First-principles data

tetragonal calcium tungsten oxide, calculated at 600 K by r2SCAN => median free path (heat carriers) 4.9 nm, median speed (heat carriers) 2.3 km/s, median lifetime (heat carriers) 2.1 ps
HgCdTeSe (R3m), at 300 K by r2SCAN+rVV10 => median free path (heat carriers) 7.9 nm, median speed (heat carriers) 1.3 km/s, median lifetime (heat carriers) 4.8 ps
hexagonal In2CaP2 (P6_3/mmc), calculated at 600 K by r2SCAN => median free path (heat carriers) 34 nm, median speed (heat carriers) 2.6 km/s, median lifetime (heat carriers) 12 ps
trigonal WAlInO6 (P-31c), calculated at 600 K by r2SCAN => median free path (heat carriers) 19 nm, median speed (heat carriers) 3.0 km/s, median lifetime (heat carriers) 5.3 ps